{"formula": "interstitial H in amorphous In-Mg-O with an In/Mg atomic ratio of 5/1", "case": "145-atom cell, configuration 3, Fermi energy at the conduction band edge, ½H2 reference", "xc": "DFT-r2SCAN", "remark": "a learned potential made the glass; the activation energy is too high, to judge by measurements on In-Ga-Zn oxides", "ΔEf(min) + ΔEm(long-range) for charge state +1 [eV]": -0.18}